DFT results

NiAsO₃ (P1) was studied in r2SCAN+U, where its computed minimum vertical gap between the valence and conduction bands equals 3.33 eV. Within HSE06, Fe₈O₉ (P1) is found to have a computed minimum vertical gap between the valence and conduction bands of 1.67 eV, a volumetric mass density of 5.63 g/cm³ and a decomposition energy ΔEd (compound minus competing phases) of 49 meV atom⁻¹.